DFT results

PbGeBr2Cl2 [P1] was studied in rev-vdW-DF2, where its density equals 4.75 g/cm³.

In4SrBaP4 [P-3m1] was studied in r2SCAN, where its density equals 4.92 g/cm³, its energy above competing phases equals 3 meV/atom and its cohesive energy equals 3.47 eV/atom.

Within r2SCAN, LiAsP2O7 [P1] (non-spin-polarized) is found to have a density of 3.23 g/cm³ and a cohesive energy of 4.89 eV/atom.

Within r2SCAN, In3Pd2 [P-3m1] is found to have a density of 9.27 g/cm³, an energy above competing phases of -38 meV/atom, a cohesive energy of 3.63 eV/atom and a states at Fermi level of 0.27 per eV per atom.

SnBaP2S6 [P2_1] was studied in r2SCAN+rVV10, where its density equals 3.46 g/cm³, its energy above competing phases equals 8 meV/atom and its cohesive energy equals 4.03 eV/atom.

Within r2SCAN, AlMg3Ca2 [P6_3/mmc] is found to have a density of 1.91 g/cm³, an energy above competing phases of 11 meV/atom, a cohesive energy of 2.33 eV/atom and a states at Fermi level of 0.44 per eV per atom.

CuPd2H3 [Immm] was studied in r2SCAN, where its density equals 9.19 g/cm³, its cohesive energy equals 3.20 eV/atom and its states at Fermi level equals 0.148 per eV per atom.

CrLiS2 [P-3m1] was studied in r2SCAN, where its density equals 3.25 g/cm³, its energy above competing phases equals -79 meV/atom and its cohesive energy equals 4.04 eV/atom. In experiments on it, the density is 3.26 g/cm³ (ordered NiAs type, X-ray density, X-ray diffraction).

Within r2SCAN, Cd3Ga4MoO12 [Ia-3] is found to have a density of 6.38 g/cm³, an energy above competing phases of 69 meV/atom and a cohesive energy of 4.53 eV/atom.

UNaTeO6 [C2/m] was studied in r2SCAN, where its density equals 4.99 g/cm³, its energy above competing phases equals 132 meV/atom and its cohesive energy equals 5.03 eV/atom.

Within r2SCAN, BeCu2Li3 [P-3m1] is found to have a density of 3.56 g/cm³, an energy above competing phases of 105 meV/atom, a cohesive energy of 2.67 eV/atom and a states at Fermi level of 0.36 per eV per atom.

Within r2SCAN, CuGa [P213] is found to have a density of 8.13 g/cm³, an energy above competing phases of 94 meV/atom, a cohesive energy of 3.39 eV/atom and a states at Fermi level of 0.16 per eV per atom.

Within r2SCAN+rVV10, Ca2H3I [P-3m1] is found to have a density of 3.54 g/cm³, an energy above competing phases of 26 meV/atom and a cohesive energy of 3.12 eV/atom.

LuCs2F5 [Amm2] was studied in r2SCAN, where its density equals 5.44 g/cm³ and its cohesive energy equals 4.89 eV/atom.

Within r2SCAN+rVV10, LiGeSbTe3 [P3_1] is found to have a density of 5.69 g/cm³, an energy above competing phases of 27 meV/atom and a cohesive energy of 3.01 eV/atom.

MnRbSb [P4/nmm] was studied in r2SCAN, where its density equals 4.55 g/cm³, its energy above competing phases equals -147 meV/atom and its cohesive energy equals 2.71 eV/atom.

Within r2SCAN, Be2Pt3Sr [P6/mmm] is found to have a density of 12.27 g/cm³, an energy above competing phases of -48 meV/atom, a cohesive energy of 5.30 eV/atom and a states at Fermi level of 0.29 per eV per atom.

In4BaTe [Cmcm] was studied in r2SCAN+rVV10, where its density equals 6.36 g/cm³, its cohesive energy equals 3.21 eV/atom and its states at Fermi level equals 0.31 per eV per atom.

Re2ThB2C [Immm] (non-spin-polarized) was studied in r2SCAN, where its density equals 13.40 g/cm³, its cohesive energy equals 7.17 eV/atom and its states at Fermi level equals 0.326 per eV per atom.

Within r2SCAN, InAgAu2 [Pmmn] is found to have a density of 13.92 g/cm³, a cohesive energy of 3.19 eV/atom and a states at Fermi level of 0.281 per eV per atom.

Within r2SCAN+rVV10, BaLaBi [I4/mmm] is found to have a density of 6.81 g/cm³, an energy above competing phases of 24 meV/atom, a cohesive energy of 3.96 eV/atom and a states at Fermi level of 0.87 per eV per atom.

Zr3C2 [P-3m1] was studied in r2SCAN, where its density equals 6.28 g/cm³, its energy above competing phases equals 39 meV/atom, its cohesive energy equals 7.31 eV/atom and its states at Fermi level equals 0.38 per eV per atom.

TeCl [R-3m] was studied in r2SCAN+D4, where its density equals 4.61 g/cm³ and its energy above competing phases equals 126 meV/atom.

Within r2SCAN, Nb4CoSi [P4/mcc] is found to have a density of 7.97 g/cm³, an energy above competing phases of 25 meV/atom, a cohesive energy of 6.20 eV/atom and a states at Fermi level of 0.87 per eV per atom.

Within r2SCAN, FeCePN [P4/nmm] is found to have a density of 6.25 g/cm³, an energy above competing phases of 38 meV/atom, a cohesive energy of 5.37 eV/atom and a states at Fermi level of 0.06 per eV per atom.

Ti2ZnAl3 [Cmmm] was studied in r2SCAN, where its density equals 4.33 g/cm³, its energy above competing phases equals 0 meV/atom, its cohesive energy equals 4.03 eV/atom and its states at Fermi level equals 0.48 per eV per atom.

Within r2SCAN, TaVRe2 [Fm-3m] is found to have a density of 16.66 g/cm³, an energy above competing phases of 62 meV/atom, a cohesive energy of 7.34 eV/atom and a states at Fermi level of 0.27 per eV per atom.

Within r2SCAN+rVV10, NiYSb2 [P4/nmm] is found to have a density of 7.40 g/cm³, an energy above competing phases of 66 meV/atom, a cohesive energy of 4.48 eV/atom and a states at Fermi level of 0.55 per eV per atom.

Within PBEsol, LaSbSe [I4/mmm] is found to have a density of 6.94 g/cm³ and a states at Fermi level of 0.11 per eV per atom.

SnW5Nb4 [P4/mmm] (non-spin-polarized) was studied in r2SCAN, where its density equals 13.65 g/cm³, its cohesive energy equals 6.86 eV/atom and its states at Fermi level equals 0.758 per eV per atom.

SeOF2 [Pca21] was studied in r2SCAN+rVV10, where its density equals 3.53 g/cm³, its energy above competing phases equals 18 meV/atom and its cohesive energy equals 3.28 eV/atom.

Within r2SCAN, MoTaN [P4/nmm] is found to have a density of 13.06 g/cm³, an energy above competing phases of 19 meV/atom, a cohesive energy of 7.01 eV/atom and a states at Fermi level of 0.23 per eV per atom.